When Ba6P3O (space group Cmc21) is calculated with r2SCAN+rVV10, the nearest neighbours (Ba–O) is 2.46 Å and the nearest neighbours (Ba–P) is 3.19 Å. When BaNb2O4 (space group Pbcm) is calculated with r2SCAN, the nearest neighbours (Nb–O) is 2.11 Å and the nearest neighbours (Ba–O) is 2.52 Å.